Simulation summary

DFT-HSE06 gives a (100) slab of RbBa₂TaO₅ [Immm] (film 4.0 angstroms in thickness) an ionization energy of 4.43 eV.